Formula & Symmetry & System & Theory & Remark & Energy relative to the R-3m ordering with 25% unlike pairs [meV per atom] \\
\hline
MgZnO2 & R-3m & R-3m order with 12% unlike pairs & revTPSS & doubtful: it includes the strain energy of another functional's geometry & 0.796 \\